Simulation summary

When a surface Al atom (bonded to 6 Ni and 4 Al, and to O of the adsorbate; level with the adsorbate-free surface's top heavy atom; one of 2 alike) beside reacted H2O2 (split into 2 × OH (on Al and Ni)) on pristine NiAl(110) (surface concentration Γ = 1.08 nm⁻²) is calculated with r²SCAN+rVV10 (remark: other products may be lower), the distance from Al to its nearest bonded Ni neighbour is 2.43 angstrom, the d$_{max}$(Al–Ni) is 2.59 angstrom, the length of the shortest aluminum–aluminum bond is 2.83 angstrom, the d$_{max}$(Al–Al) is 2.94 angstrom and the Al–O bond length to the adsorbate is 1.97 angstrom.